amorphous HfO₂ with 6.7×10¹⁴ OH/cm², reaction C3H4F3S* + H* → CF3C2H4SH at a full inhibitor layer of CF3C2H4SH (bound by CF3C2H4SH + OH* → C3H4SF3* + H2O; 3.3 per nm²), surface cell area 1.19 nm² by transition-state theory on optB88-vdW//r²SCAN+rVV10 (remark: r2SCAN+rVV10 missed its lab check on layers' densities and losses; one patch of a glass that a learned potential made) => Ea for desorption of the gaseous product (Arrhenius, 250 °C) 1.42 eV, common logarithm of k_des in s⁻¹ for the volatile product at 250 °C 4.7
clean TiN(100) surface, reaction LaCp3 → La(C5H5)2* + C5H5* (LaCp3 = tris(cyclopentadienyl)lanthanum) at a full inhibitor layer of aniline (bound by aniline → C6H6N* + ½ H2; 4.5 per nm²), less one molecule per cell,, surface cell area 1.78 nm² by optB88-vdW//r²SCAN+rVV10 (remark: not checked against measurements; from a constrained structure, not a true saddle; its electronic state is in doubt; the inhibitors move aside, over an unknown barrier) => TS energy relative to separated reactants 4.22 eV, ETS − EIS, with the adsorbed state as initial state (IS) 5.44 eV, ETS(inhibited) − ETS(uninhibited), each at its best site 5.05 eV